A surface Ru atom (bonded to 6 Al and 4 Ru, and to F of the adsorbate; level with the adsorbate-free surface's top heavy atom) beside intact adsorbed WF6 on bare RuAl(110) (coverage 1.00 per nm²) was studied in r2SCAN ΔSCF on r2SCAN+rVV10 geometries (remark: its lab check passed, but had no case like this; partly dissociated, with a bond stretched by over 18%; at best metastable, as a reacted form is lower), where its Ru 3d5/2 binding energy shift relative to the substrate peak equals -0.04 eV, its initial-state component of the Ru 3d5/2 binding energy shift with respect to the substrate line equals 0.05 eV and its final-state relaxation term in BE(Ru 3d5/2) − BE(substrate Ru 3d5/2) equals -0.09 eV.